First-principles data

crystal  space group  method  result
orthorhombic Ca2CoRhN2  No. 47  r2SCAN  single-crystal elastic constant C44 40.9 GPa; single-crystal elastic constant C55 42.1 GPa; single-crystal elastic constant C66 34.2 GPa
trigonal LaScAu2Ga2  No. 164  r2SCAN  average QTAIM charge of La 1.64 e; average QTAIM charge of Sc 1.62 e; average QTAIM charge of Au -1.52 e; average QTAIM charge of Ga -0.11 e
Ba2Rh3PdBi4  P-4m2  r2SCAN+rVV10  ε1 at 633 nm -3.5; Im(ε) at 633 nm 9.6
orthorhombic Cs2BeSiS4  No. 70  r2SCAN+rVV10  energy separation ΔE to the next valence band 0.00 eV
tetragonal WNi9Sn2  No. 123  r2SCAN  ρλ figure of merit along the worst transport axis 22.5 ×10⁻¹⁶ Ω m²
tetragonal Y2CuZn4Al3  No. 115  r2SCAN  interband part of Im ε(ω) at a photon energy of 0.5 eV 68; interband part of Im ε(ω) at a photon energy of 0.75 eV 32; interband part of Im ε(ω) at a photon energy of 1 eV 20; interband part of Im ε(ω) at a photon energy of 1.25 eV 22; interband part of Im ε(ω) at a photon energy of 1.5 eV 16; interband part of Im ε(ω) at a photon energy of 2 eV 16
Ba2B12H12  Fm-3  r2SCAN  DOS at the Fermi level 0.40 per eV per atom
cubic TaRuAs  No. 216  r2SCAN shifted to the HSE06 gap  long-wavelength index of refraction 4.08; clamped-ion dielectric permittivity ε(∞) 16.7; RI at 589 nm 4.87; energy at which direct absorption first reaches 1 per micrometre 1.94 eV; calculated optical absorption onset relative to Eg 0.61 eV; energy at which direct absorption first reaches 10 per micrometre 2.64 eV